DFT results

C15b CaMgNi₄ by r²SCAN -> slope of ω(P) for the highest-energy phonon 6.4 cm-1/GPa, Grüneisen constant of the highest-frequency vibration 2.62, minimum Grüneisen coefficient of vibrational modes with wavenumbers of at least 50 cm-1 0.3, K_0 116 GPa
TiRuRhGa (space group F4̄3m, no. 216) by r²SCAN -> slope of ω(P) for the highest-energy phonon 2.2 cm-1/GPa, Grüneisen constant of the highest-frequency vibration 2.10, minimum Grüneisen coefficient of vibrational modes with wavenumbers of at least 50 cm-1 1.92, K_0 229 GPa
CrB-type ScGa by r²SCAN -> slope of ω(P) for the highest-energy phonon 5.0 cm-1/GPa, Grüneisen constant of the highest-frequency vibration 1.69, minimum Grüneisen coefficient of vibrational modes with wavenumbers of at least 50 cm-1 0.9, K_0 82 GPa
CaAgAs (space group P6̄2m, no. 189) by r²SCAN -> slope of ω(P) for the highest-energy phonon 4.5 cm-1/GPa, Grüneisen constant of the highest-frequency vibration 1.25, minimum Grüneisen coefficient of vibrational modes with wavenumbers of at least 50 cm-1 1.1, K_0 67 GPa
full-Heusler Co₂TiGa by r²SCAN -> slope of ω(P) for the highest-energy phonon 2.5 cm-1/GPa, Grüneisen constant of the highest-frequency vibration 1.54, minimum Grüneisen coefficient of vibrational modes with wavenumbers of at least 50 cm-1 1.54, K_0 175 GPa
BaTe₃ (space group P4̄2₁m, no. 113) by r²SCAN+rVV10 -> slope of ω(P) for the highest-energy phonon -0.2 cm-1/GPa, Grüneisen constant of the highest-frequency vibration 0.00, minimum Grüneisen coefficient of vibrational modes with wavenumbers of at least 50 cm-1 -0.5, K_0 29 GPa
ScPdGa (space group Pnma, no. 62) by r²SCAN -> slope of ω(P) for the highest-energy phonon 5.4 cm-1/GPa, Grüneisen constant of the highest-frequency vibration 2.25, minimum Grüneisen coefficient of vibrational modes with wavenumbers of at least 50 cm-1 0.7, K_0 111 GPa
CsIn₃F₁₀ (space group Pmma, no. 51) by r²SCAN -> slope of ω(P) for the highest-energy phonon 6.2 cm-1/GPa, Grüneisen constant of the highest-frequency vibration 0.47, minimum Grüneisen coefficient of vibrational modes with wavenumbers of at least 50 cm-1 -1.7, K_0 44 GPa
K₃Ta₃Si₂O₁₃ (space group P6̄2m, no. 189) by r²SCAN -> slope of ω(P) for the highest-energy phonon -2.5 cm-1/GPa, Grüneisen constant of the highest-frequency vibration -0.27, K_0 116 GPa
Hf₃Ge₂ (space group P4/mbm, no. 127) by r²SCAN -> slope of ω(P) for the highest-energy phonon 3.1 cm-1/GPa, Grüneisen constant of the highest-frequency vibration 1.80, minimum Grüneisen coefficient of vibrational modes with wavenumbers of at least 50 cm-1 0.7, K_0 142 GPa
BaN2 (space group C2/c) by r²SCAN -> slope of ω(P) for the highest-energy phonon 5.1 cm-1/GPa, Grüneisen constant of the highest-frequency vibration 0.19, minimum Grüneisen coefficient of vibrational modes with wavenumbers of at least 50 cm-1 0.13, K_0 56 GPa
ZnInON (space group Pca2₁, no. 29) by r²SCAN -> slope of ω(P) for the highest-energy phonon 5.2 cm-1/GPa, Grüneisen constant of the highest-frequency vibration 1.19, minimum Grüneisen coefficient of vibrational modes with wavenumbers of at least 50 cm-1 -1.3, K_0 137 GPa
SrPdIn (space group Pnma, no. 62) by r²SCAN -> slope of ω(P) for the highest-energy phonon 4.4 cm-1/GPa, Grüneisen constant of the highest-frequency vibration 1.70, minimum Grüneisen coefficient of vibrational modes with wavenumbers of at least 50 cm-1 1.4, K_0 58 GPa
inverse trirutile V₂WO₆ by r²SCAN+U -> slope of ω(P) for the highest-energy phonon 3.7 cm-1/GPa, Grüneisen constant of the highest-frequency vibration 1.00, minimum Grüneisen coefficient of vibrational modes with wavenumbers of at least 50 cm-1 -4.7, K_0 227 GPa
YPS₄ (space group I4₁/acd, no. 142) by r²SCAN -> slope of ω(P) for the highest-energy phonon 3.6 cm-1/GPa, Grüneisen constant of the highest-frequency vibration 0.26, minimum Grüneisen coefficient of vibrational modes with wavenumbers of at least 50 cm-1 0.05, K_0 44 GPa
TaSn₂ (space group Fddd, no. 70) by r²SCAN (remark: In frozen waves, with the same functional and other k-points, the mode nearest to the one at 37 cm⁻¹ lies at 51, so that frequency is doubtful) -> slope of ω(P) for the highest-energy phonon 3.5 cm-1/GPa, Grüneisen constant of the highest-frequency vibration 1.86, minimum Grüneisen coefficient of vibrational modes with wavenumbers of at least 50 cm-1 0.8, K_0 111 GPa